DFT results

## TiHfS2Se2 (space group Pm)
PET-OMAD-S (machine-learned potential) results
remark: doubtful: it includes the strain energy of another functional's geometry
formation energy: -1.34 eV/atom

## Al2NiSr (space group Cmcm), thallium at the aluminum position (Tl_Al), 1 in every 16 substituted
r2SCAN+rVV10 results
substitution energy: 0.68 eV

## Ni4In2Sn5Bi (space group P-42m)
r2SCAN+rVV10 results
density of states within about 0.4 eV of the Fermi level: 0.399 states/eV per atom
energy of mixing from Ni2InSn3 and Ni2InBi3 in the P42/mcm structure: 23.87 meV/atom

## La4Mg3Ge (space group P4/mmm), (110) facet, thickness t = 13.9 Å
DFT-r2SCAN results
density of states within about 0.2 eV of the Fermi level: 0.872 states/eV per atom

## GaInPAs (space group Pmm2)
r2SCAN+rVV10 results
remark: doubtful: it includes the strain energy of another functional's geometry
formation energy: -0.38 eV/atom

## GaNiTi4N2 (space group P-6m2), (11-20) facet, thickness t = 5.9 Å
DFT-HSE06 results
remark: doubtful: it includes the strain energy of another functional's geometry
surface energy: 2.15 J/m2

## LiAg3Ru2O6 (space group C2/m), (010) surface, 4.4 Å film
PET-OMat-S (machine-learned potential) results
surface energy: 1.08 J/m2

## Al3Co2 (space group R-3m)
HSE12 results
density of states within about 0.2 eV of the Fermi level: 0.255 states/eV per atom
spin polarisation near the Fermi level: -28.26 %
largest spin moment on one atom: 1.829 μB

## CaYAuSn (space group F-43m), (110) surface, 7.8 Å film
optB88-vdW results
remark: doubtful
density of states within about 0.2 eV of the Fermi level: 0.406 states/eV per atom

## GaSrP (space group Pnma), (010) facet, thickness t = 9.1 Å
SevenNet-l3i5 (machine-learned potential) results
surface energy: 0.64 J/m2

## V3B2 (space group P4/mbm), fluorine at the boron position (F_B), 1 in every 12 substituted
OFR2 results
remark: doubtful: it includes the strain energy of another functional's geometry
substitution energy: 1.05 eV

## Al2Ir2Mn2VTa (space group P-4m2), neutral antisite iridium on the vanadium sublattice (Ir_V), supercell size: 32 atoms, reference: pure elements
PET-OMat-S (machine-learned potential) results
formation energy: 1.76 eV

## Ga2MgTe4 (space group R-3m), neutral antisite magnesium on the tellurium sublattice (Mg_Te) (4-fold site), supercell of 28 atoms
SCAN+rVV10 results
calculated gap between filled and empty levels: 0.000 eV

## InHBr (space group C2/m), neutral native indium interstitial (In_i), supercell size: 36 atoms, reference: pure elements
DFT-r2SCAN results
remark: doubtful: it includes the strain energy of another functional's geometry
formation energy: 1.24 eV

## ordered In0.25Al0.75N (space group R3m), (11-20) facet, thickness t = 6.4 Å
HSEsol+SOC results
calculated smallest direct gap: 2.501 eV

## W2Zr2C3 (space group R-3m), (11-20) facet, thickness t = 7.8 Å
DFT-PBEsol results
remark: doubtful: the cells may differ in a second way, such as a distortion that only some of them made, so their differences needn't come from the stated change
density of states within about 0.2 eV of the Fermi level: 0.285 states/eV per atom